Calculated properties

In4B4P2Sb5As in Fmm2, No. 42 by LDA (remark: doubtful: it includes the strain energy of another functional's geometry) => formation energy referenced to the P-4m2 phases of In2B2PSb3 and In2B2PAs3 0.020 meV per atom